* hcp elemental erbium: RPBE (remark: 4f moments left out) μ_spin(Er) 0.00 Bohr magnetons; vs observed: ordered moment = 9 μB (hcp, for Er, neutron diffraction)